Computed values

CH3CH(CH3)NC(C)NCH(CH3)CH3 adsorbed on Co/Si-terminated CoSi2(110); rev-vdW-DF2; shortest C-Si distance (adsorbate C, surface Si) 1.84 Å; shortest C-Co distance (adsorbate C, surface Co) 1.90 Å; shortest N-Si distance (adsorbate N, surface Si) 1.89 Å; shortest N-Co distance (adsorbate N, surface Co) 2.08 Å; largest C-C bond length inside the adsorbate 1.53 Å; longest C-N bond length in the adsorbate 1.52 Å